First-principles data

crystal  system  method  remark  result
the reaction NH3* → NH2* + H* on Ir(111) precovered with 1.9 (EtCp) per nm²  1.61 nm² cell  optB88-vdW//rev-vdW-DF2  the same calculation in rev-vdW-DF2 missed its lab check on clean surfaces' barriers  forward activation barrier from the adsorbed reactant 1.25 eV; reverse activation energy relative to the separately adsorbed products 0.84 eV
the reaction CH3F* → CH3* + F* on Ni/Si-terminated NiSi(111)  -  rev-vdW-DF2  this method missed its lab check; a structure isn't fully relaxed  forward activation barrier from the adsorbed reactant 0.41 eV; transition-state energy relative to the gas-phase reactant 0.16 eV
the reaction CCCHCHO* → CCCHCO* + H* on Cu(111)  -  rev-vdW-DF2  this method missed its lab check  forward activation barrier from the adsorbed reactant 1.12 eV
the reaction cyclo[C(CCH)CHCHCHCHCH]* → cyclo[C(CCH)CCHCHCHCH]* + H* on Mo(110)  -  rev-vdW-DF2  this method missed its lab check  forward activation barrier from the adsorbed reactant 1.01 eV; transition-state energy relative to the gas-phase reactant -4.58 eV
CH3C(C)C(CC)CHCHCC* → CH3C(C)C(C)CHCHCC* + C* on Ru(0001)  -  r2SCAN+rVV10//rev-vdW-DF2  the same calculation in rev-vdW-DF2 missed its lab check  forward activation barrier from the adsorbed reactant 1.18 eV
the reaction SiH2Cl* → SiH2* + Cl* on Si-terminated tetragonal WSi2(112)  -  r2SCAN+rVV10//rev-vdW-DF2  the same calculation in rev-vdW-DF2 missed its lab check  forward activation barrier from the adsorbed reactant 0.58 eV
the reaction CH3CCHCCH2* → CH3CCHCCH* + H* on Al/Co-terminated CoAl(110)  -  RPBE//rev-vdW-DF2  -  forward activation barrier from the adsorbed reactant 0.27 eV
dissociation of CH2NH* into CHNH* and H* on Si-terminated hexagonal MoSi2(10-11)  -  rev-vdW-DF2  this method missed its lab check  forward activation barrier from the adsorbed reactant 0.99 eV; transition-state energy relative to the gas-phase reactant -1.14 eV
elementary step BH2OC(CH3)(CHC(CH3)(O))(ads) → acac(ads) + BH2(ads) on the Ni(111) surface  acac: acetylacetonate  optB88-vdW//rev-vdW-DF2  the same calculation in rev-vdW-DF2 missed its lab check  forward activation barrier from the adsorbed reactant 0.78 eV; transition-state energy relative to the gas-phase reactant -0.53 eV
the reaction SiHI3* → SiI3* + H* on Si-terminated TaSi2(10-12)  -  RPBE//rev-vdW-DF2  the reactant is unbound in this method, so this means little  forward activation barrier from the adsorbed reactant 0.33 eV
TiI4* dissociation into TiI3* and I* on the Si-terminated C49-TiSi2(021) surface (a < c < b)  -  optB88-vdW//rev-vdW-DF2  the same calculation in rev-vdW-DF2 missed its lab check; the surface itself rearranges; the saddle has no imaginary mode on a rigid slab; it probably has a faster way to split  forward activation barrier from the adsorbed reactant 0.13 eV
the reaction Ta(NH3)F4* → Ta(NH2)F4* + H* on N-terminated ε-TaN(10-11)  -  rev-vdW-DF2  this method missed its lab check  forward activation barrier from the adsorbed reactant 1.16 eV
Al(CH3)I2* dissociation to AlI2* + CH3* on Al3Ti(110)-Al  -  RPBE//rev-vdW-DF2  -  forward activation barrier from the adsorbed reactant 0.34 eV; transition-state energy relative to the gas-phase reactant -0.70 eV
elementary step COOH* + * → CO* + OH* on Rh(211)  -  RPBE//rev-vdW-DF2  -  forward activation barrier from the adsorbed reactant 0.47 eV
reaction Si2* → 2 Si* on Si-terminated NiSi2(111)  -  optB88-vdW//rev-vdW-DF2  the same calculation in rev-vdW-DF2 missed its lab check; an adsorbate's atoms are at most weakly bonded to each other  forward activation barrier from the adsorbed reactant 0.03 eV
elementary step WO2(CH3)Cl* + * → WO2Cl* + CH3* on W(110)  -  optB88-vdW//rev-vdW-DF2  the same calculation in rev-vdW-DF2 missed its lab check; an earlier saddle may be higher; the saddle is mainly another motion than the bond's breaking  forward activation barrier from the adsorbed reactant 0.49 eV
SiH2N(CH3)2* dissociation to N(CH3)2* + SiH2* on Mo5Si3(110)-Si  -  r2SCAN+rVV10//rev-vdW-DF2  the same calculation in rev-vdW-DF2 missed its lab check  forward activation barrier from the adsorbed reactant 0.99 eV
dissociation step *CHCC → *CH + *C2 on the (110) facet of NiAl terminated by both Al and Ni  -  RPBE//rev-vdW-DF2  -  forward activation barrier from the adsorbed reactant 1.34 eV
SiO* dissociation to O* and Si* on the Al-terminated RuAl(100) surface  -  rev-vdW-DF2  this method missed its lab check  forward activation barrier from the adsorbed reactant 0.97 eV; transition-state energy relative to the gas-phase reactant -1.54 eV